Simulation summary

the gas-phase dissociative electron attachment e⁻ + Zr(NCO)(NMe2)3 → Zr(NCO)(NMe2)2⁻ + NMe2 by PBE0-D3(BJ)//ωB97X-D3(BJ) (remark: not checked against measurements) -> thermochemical threshold energy at 0 K 3.35 eV
InAl3P4 (space group P-43m), Na on Al's site, an ordered alloy by r2SCAN (remark: the spin is unsure) -> unpaired electrons (charge +1) 3, unpaired electrons (charge 0) 2, unpaired electrons (charge -1) 1, unpaired electrons (charge -2) 0.0, local moment on the Na atom (charge +1, in its PAW sphere) 0.02 μB, local moment on the Na atom (charge 0, in its PAW sphere) 0.01 μB